Task: estimate the transition-state theory on rev-vdW-DF2//r2SCAN+rVV10 result for the reaction O-H* + Mo(NtBu)2(NMe2)2 → O-Mo(NtBu)2(NMe2)* + HNMe2 (Mo(NtBu)2(NMe2)2 = bis(tert-butylimido)bis(dimethylamido)molybdenum) at a full inhibitor layer of butylphosphonic acid (bound by BuPO3H2 + OH* → PC4H10O3* + H2O; 3.4 per nm²), less one molecule per cell, on amorphous SiO2 with 4.1 OH/nm² (1.45 nm² periodic slab, gas held at 10 Pa) (remark: not checked against measurements; a lower path may exist; one patch of a glass that a learned potential made; the slab has a lower form; with estimated vibrations).
Answer: lg(k/s⁻¹) for the reaction starting from the adsorbed state, 250 °C -3.0